Computed values

1. Si(OEt)4 adsorbed on bare β-Ga2O3(010), molecularly adsorbed at 0.73 per nm²: RPBE-D3//r2SCAN+rVV10 (remark: not checked against measurements; the surface is metastable, as it has a lower form; a bond of the surface opens) adsorption energy, negative when adsorption is favourable -2.69 eV
2. dimethylaluminium chloride adsorbed on adsorbate-free Pd(111), molecularly adsorbed at 0.95 per nm²: rev-vdW-DF2 (remark: partly dissociated, with a bond stretched by over 18%) shortest bond from adsorbate Al to surface Pd 2.43 angstrom
3. the reaction Ru(dmbd)(CO)3(g) + H2(g) → Ru(s) + 3 C2H4(g) + 3 CO(g), dmbd: 2,3-dimethylbutadiene: ωB97M-V with measured sublimation enthalpies (remark: this method missed its lab check) reaction enthalpy at 298 K 2.51 eV
4. a-InGaZnO (In:Ga:Zn = 1:1:2) with one O atom replaced by N, original O-site coordination: 1 Ga + 3 Zn at 1.88, 2.02, 2.07 and 2.08 Å, respectively: r2SCAN (remark: a learned potential made the glass; not checked against measurements, and a related check on crystals missed; one site in one model; may include the glass's own relaxation; includes a lasting rearrangement of the glass) charge-state transition level (1+/1-) referenced to the VBM 0.04 eV